Simulation summary

DFT (PBEsol) run on bismuth niobate [Cmc21] (remark: doubtful) finished: average electron effective mass = 0.77 m_0
r2SCAN+rVV10 run on Ca2ZrS2Se2 [I4/mmm] finished: calculated direct gap Eg,dir = 0.487 eV